Calculated properties

- In3GaSe4, Sn substituting for In (site 3 of 3) in a sheet, 8.33% Sn: PBEsol+D3 calculated widest gap in the density of states around EF 1.497 eV, calculated energy separation between the highest filled and lowest empty states 0.000 eV
- NaLiTiCoO4 (Cm, No. 8): DFT-PBE (remark: doubtful: the cell and its end members may not have kept one structure) mixing energy relative to NaLiCo2O4 and NaLiTi2O4 in the C2/m structure -73.58 meV atom⁻¹
- rock-salt scandium nitride (Fm-3m, No. 225): DFT-HSE06 calculated band gap 0.91 eV [measured: band gap 0.9 eV]
- PbSe (Cmcm), sheet, 4 layers: PBE0@PBE VBM depth below vacuum 5.12 eV